DFT results

amorphous In-Ga-O with In:Ga = 1:1, In atom (bonded to 5 O; 3.58 Å from the defect) at interstitial H (charge +1; as a hydroxyl; nearest metals Ga at 2.5 Å, In at 2.7 Å, In at 2.7 Å, Ga at 2.8 Å and In at 3.1 Å) | LAK on r2SCAN geometries (remark: such values missed their lab check, which had only other elements; a learned potential made the glass) | ¹¹⁵In nuclear quadrupole coupling constant (C_Q): 307 MHz
amorphous InGaZnO4, In atom (bonded to 6 O; 3.84 Å from the defect) at an O vacancy holding one H (charge -1; as H on metal; the missing O was bonded to 2 Ga and 1 Zn; nearest metals Ga at 1.5 Å, Ga at 1.5 Å, Zn at 2.0 Å, Zn at 3.8 Å and In at 3.8 Å) | HSE06 on r2SCAN geometries (remark: such values missed their lab check, which had only other elements; a learned potential made the glass; metals trap two of the electrons, and in HSE06 such forms are almost never as stable as charge +1) | ¹¹⁵In nuclear quadrupole coupling constant (C_Q): 270 MHz
amorphous In-Ga-Zn oxide (In:Ga:Zn = 3:2:1), In atom (with a share of the trapped electrons; neighbours O at 2.08, 2.13 and 2.18 Å; nearest metal In at 2.92 Å; 1.67 Å from the defect) at an O vacancy (charge 0; the missing O was bonded to 4 In; nearest metals In at 1.7 Å, In at 2.1 Å, In at 2.1 Å, In at 2.3 Å and Ga at 3.3 Å) | LAK on r2SCAN geometries (remark: such values missed their lab check, which had only other elements; a learned potential made the glass) | ¹¹⁵In nuclear quadrupole coupling constant (C_Q): -227 MHz | EFG asymmetry parameter η: 0.54
amorphous In-Ga-O with In:Ga = 2:1, In atom (with a share of the trapped electrons; neighbours O at 2.10, 2.24 and 2.28 Å; nearest metal Ga at 2.63 Å; 2.55 Å from the defect) at interstitial H (charge -1; as a hydroxyl; nearest metals In at 2.6 Å, In at 2.6 Å, In at 2.6 Å, Ga at 2.8 Å and In at 2.9 Å) | LAK on r2SCAN geometries (remark: such values missed their lab check, which had only other elements; a learned potential made the glass; it may ionize in a larger cell; metals trap two of the electrons, and in HSE06 such forms are almost never as stable as charge +1) | ¹¹⁵In nuclear quadrupole coupling constant (C_Q): -483 MHz | EFG asymmetry parameter η: 0.34
amorphous In-Ga oxide (In:Ga = 3:1), In atom (bonded to 6 O; 3.95 Å from the defect) at an O vacancy (charge 0; the missing O was bonded to 4 In; nearest metals In at 1.7 Å, In at 2.3 Å, In at 2.6 Å, In at 2.7 Å and Ga at 2.9 Å) | LAK on r2SCAN geometries (remark: such values missed their lab check, which had only other elements; a learned potential made the glass; it may ionize in a larger cell) | ¹¹⁵In nuclear quadrupole coupling constant (C_Q): 166 MHz
amorphous In-Ga-Zn oxide (In:Ga:Zn = 2:3:1), In atom (bonded to 6 O; to 5 O without the defect; 3.56 Å from the defect) at an O vacancy with one H 2.5 Å away (charge -1; as H on metal; the missing O was bonded to 2 Ga and 1 Zn; the metals nearest to the vacant site are Ga at 1.4 Å, Zn at 1.6 Å, Ga at 2.9 Å, Ga at 3.4 Å and Zn at 3.4 Å) | HSE06 on r2SCAN geometries (remark: such values missed their lab check, which had only other elements; a learned potential made the glass; metals trap two of the electrons, and in HSE06 such forms are almost never as stable as charge +1) | ¹¹⁵In nuclear quadrupole coupling constant (C_Q): -340 MHz
amorphous In-Zn-O with In:Zn = 2:1, In atom (bonded to 6 O; 3.07 Å from the defect) at an O vacancy with one H 4.4 Å away (charge -1; as H on metal; the missing O was bonded to 2 In and 2 Zn; the metals nearest to the vacant site are In at 1.8 Å, In at 2.0 Å, Zn at 2.2 Å, Zn at 3.2 Å and In at 3.5 Å) | r2SCAN (remark: such values missed their lab check, which had only other elements; a learned potential made the glass; the structure isn't a minimum in HSE06; it may ionize in a larger cell; metals trap two of the electrons, and in HSE06 such forms are almost never as stable as charge +1) | ¹¹⁵In nuclear quadrupole coupling constant (C_Q): 112 MHz | EFG asymmetry parameter η: 0.20
amorphous oxide with a metal composition of In:Ga:Zn = 3:1:2, In atom (bonded to 5 O and 1 H; to 6 O without the defect; 2.08 Å from the defect) at an O vacancy holding two H (charge +2; as one H on metal and a hydroxyl; the missing O was bonded to 1 In and 2 Zn; nearest metals Zn at 1.9 Å, Zn at 2.0 Å, In at 2.1 Å, In at 3.3 Å and Ga at 3.4 Å) | r2SCAN (remark: such values missed their lab check, which had only other elements; a learned potential made the glass; the sign means little, as η is near 1) | ¹¹⁵In nuclear quadrupole coupling constant (C_Q): 39 MHz | EFG asymmetry parameter η: 0.96
amorphous oxide with a metal composition of In:Ga:Zn = 2:1:3, In atom (neighbours O at 2.13, 2.19, 2.19, 2.22 and 2.23 Å; H at 1.97 Å; nearest metal Zn at 2.96 Å; 1.97 Å from the defect) at an O vacancy holding one H (charge +1; as H on metal; the missing O was bonded to 4 In; nearest metals In at 2.1 Å, In at 2.2 Å, In at 2.4 Å, In at 2.7 Å and Zn at 3.0 Å) | HSE06 on r2SCAN geometries (remark: such values missed their lab check, which had only other elements; a learned potential made the glass) | ¹¹⁵In nuclear quadrupole coupling constant (C_Q): 175 MHz | EFG asymmetry parameter η: 0.39
amorphous In-Zn-O with In:Zn = 5:1, In atom (bonded to 5 O; to 6 O without the defect; 2.29 Å from the defect) at an O vacancy (charge +2; the missing O was bonded to 1 In and 2 Zn; nearest metals Zn at 2.0 Å, Zn at 2.1 Å, In at 2.3 Å, Zn at 3.2 Å and In at 3.6 Å) | r2SCAN (remark: such values missed their lab check, which had only other elements; a learned potential made the glass) | ¹¹⁵In nuclear quadrupole coupling constant (C_Q): 336 MHz | EFG asymmetry parameter η: 0.45
amorphous In2O3, In atom (bonded to 5 O; 3.89 Å from the defect) at an O vacancy (charge +2; the missing O was bonded to 4 In; nearest metals In at 2.3 Å, In at 2.5 Å, In at 2.5 Å, In at 2.7 Å and In at 3.7 Å) | HSE06 on r2SCAN geometries (remark: such values missed their lab check, which had only other elements; a learned potential made the glass) | ¹¹⁵In nuclear quadrupole coupling constant (C_Q): -239 MHz
amorphous oxide with a metal composition of In:Ga:Zn = 5:1:6, In atom (bonded to 6 O at 2.09 to 2.30 Å), quenched, defect-free, sample ID 7 | r2SCAN with semicore states (remark: such values missed their lab check, which had only other elements; a learned potential made the glass) | ¹¹⁵In nuclear quadrupole coupling constant (C_Q): -170 MHz
amorphous In-Zn-O with In:Zn = 1:3, In atom (bonded to 5 O at 2.11 to 2.19 Å), quenched, defect-free, sample ID 6 | LAK on r2SCAN geometries (remark: such values missed their lab check, which had only other elements; a learned potential made the glass) | ¹¹⁵In nuclear quadrupole coupling constant (C_Q): 225 MHz
amorphous In-Ga-Zn oxide (In:Ga:Zn = 4:1:1), In atom (bonded to 6 O; 3.11 Å from the defect) at interstitial H (charge -1; as a hydroxyl; nearest metals Zn at 2.4 Å, In at 2.5 Å, Zn at 2.7 Å, In at 2.8 Å and In at 3.0 Å) | HSE06 on r2SCAN geometries (remark: such values missed their lab check, which had only other elements; a learned potential made the glass; it may ionize in a larger cell; metals trap two of the electrons, and in HSE06 such forms are almost never as stable as charge +1) | ¹¹⁵In nuclear quadrupole coupling constant (C_Q): -216 MHz
amorphous oxide with a metal composition of In:Ga:Zn = 1:4:1, In atom (bonded to 5 O; 2.82 Å from the defect) at interstitial H (charge -1; as a hydroxyl; nearest metals Ga at 2.4 Å, Zn at 2.5 Å, Ga at 2.8 Å, In at 2.8 Å and Zn at 3.0 Å) | HSE06 on r2SCAN geometries (remark: such values missed their lab check, which had only other elements; a learned potential made the glass; metals trap two of the electrons, and in HSE06 such forms are almost never as stable as charge +1) | ¹¹⁵In nuclear quadrupole coupling constant (C_Q): -146 MHz
amorphous oxide with a metal composition of In:Ga:Zn = 3:1:1, In atom (with a share of the trapped electrons; neighbours O at 2.03, 2.10 and 2.21 Å; nearest metal In at 2.71 Å; 3.85 Å from the defect) at interstitial H (charge -1; as a hydroxyl; nearest metals Zn at 2.4 Å, Zn at 2.7 Å, In at 2.7 Å, In at 2.9 Å and In at 2.9 Å) | HSE06 on r2SCAN geometries (remark: such values missed their lab check, which had only other elements; a learned potential made the glass; metals trap two of the electrons, and in HSE06 such forms are almost never as stable as charge +1; includes a lasting rearrangement of the glass) | ¹¹⁵In nuclear quadrupole coupling constant (C_Q): 293 MHz | EFG asymmetry parameter η: 0.73
amorphous In-Zn-O with In:Zn = 1:2, In atom (bonded to 5 O; 2.95 Å from the defect) at an O vacancy (charge +2; the missing O was bonded to 2 In and 2 Zn; nearest metals Zn at 2.3 Å, Zn at 2.3 Å, In at 2.7 Å, In at 3.0 Å and Zn at 3.0 Å) | r2SCAN (remark: such values missed their lab check, which had only other elements; a learned potential made the glass) | ¹¹⁵In nuclear quadrupole coupling constant (C_Q): -146 MHz | EFG asymmetry parameter η: 0.75
amorphous oxide with a metal composition of In:Ga:Zn = 2:2:1, In atom (bonded to 6 O; to 5 O without the defect; 2.98 Å from the defect) at interstitial H (charge +1; as a hydroxyl; nearest metals In at 2.7 Å, Zn at 2.9 Å, In at 3.0 Å, Zn at 3.0 Å and In at 3.0 Å) | LAK on r2SCAN geometries (remark: such values missed their lab check, which had only other elements; a learned potential made the glass; includes a lasting rearrangement of the glass) | ¹¹⁵In nuclear quadrupole coupling constant (C_Q): -182 MHz
amorphous oxide with a metal composition of In:Ga:Zn = 10:1:1, In atom (bonded to 5 O at 2.05 to 2.26 Å), quenched, defect-free, sample ID 7 | r2SCAN with semicore states (remark: such values missed their lab check, which had only other elements; a learned potential made the glass) | ¹¹⁵In nuclear quadrupole coupling constant (C_Q): 318 MHz
amorphous In-Ga-Zn oxide (In:Ga:Zn = 1:3:6), In atom (bonded to 6 O; 3.27 Å from the defect) at interstitial H (charge -1; as H on metal; nearest metals Zn at 1.6 Å, Zn at 1.8 Å, Ga at 2.5 Å, Zn at 3.1 Å and In at 3.2 Å) | r2SCAN (remark: such values missed their lab check, which had only other elements; a learned potential made the glass; usually not the lowest form at this charge) | ¹¹⁵In nuclear quadrupole coupling constant (C_Q): -114 MHz | EFG asymmetry parameter η: 0.43
amorphous In-Ga-O with In:Ga = 1:2, In atom (bonded to 5 O at 2.10 to 2.18 Å), quenched, defect-free, sample ID 4 | r2SCAN with semicore states (remark: such values missed their lab check, which had only other elements; a learned potential made the glass) | ¹¹⁵In nuclear quadrupole coupling constant (C_Q): 277 MHz
amorphous In-Ga-Zn oxide (In:Ga:Zn = 5:1:3), In atom (with a share of the trapped electrons; neighbours O at 2.19, 2.20 and 2.21 Å; nearest metal Zn at 2.75 Å; 4.07 Å from the defect) at interstitial H (charge -1; as a hydroxyl; nearest metals Zn at 2.6 Å, In at 2.6 Å, Ga at 2.6 Å, Zn at 2.6 Å and Ga at 2.7 Å) | r2SCAN (remark: such values missed their lab check, which had only other elements; a learned potential made the glass; it may ionize in a larger cell; metals trap two of the electrons, and in HSE06 such forms are almost never as stable as charge +1; includes a lasting rearrangement of the glass) | ¹¹⁵In nuclear quadrupole coupling constant (C_Q): -364 MHz | EFG asymmetry parameter η: 0.40
amorphous oxide with a metal composition of In:Ga:Zn = 1:1:4, In atom (bonded to 6 O; 2.86 Å from the defect) at interstitial H (charge +1; as a hydroxyl; nearest metals Zn at 2.3 Å, Ga at 2.6 Å, Ga at 2.7 Å, In at 2.9 Å and Zn at 2.9 Å) | r2SCAN (remark: such values missed their lab check, which had only other elements; a learned potential made the glass) | ¹¹⁵In nuclear quadrupole coupling constant (C_Q): 69 MHz | EFG asymmetry parameter η: 0.43
amorphous In-Ga-Zn oxide (In:Ga:Zn = 2:1:2), In atom (bonded to 5 O at 2.04 to 2.12 Å), defect-free, quenched sample 6 | LAK on r2SCAN geometries (remark: such values missed their lab check, which had only other elements; a learned potential made the glass) | ¹¹⁵In nuclear quadrupole coupling constant (C_Q): 231 MHz
amorphous In-Zn oxide (In:Zn = 1:1), In atom (bonded to 5 O; 3.18 Å from the defect) at interstitial H (charge -1; as a hydroxyl; nearest metals In at 2.5 Å, In at 2.7 Å, In at 2.8 Å, In at 2.8 Å and In at 3.1 Å) | LAK on r2SCAN geometries (remark: such values missed their lab check, which had only other elements; a learned potential made the glass; it may ionize in a larger cell; metals trap two of the electrons, and in HSE06 such forms are almost never as stable as charge +1) | ¹¹⁵In nuclear quadrupole coupling constant (C_Q): -75 MHz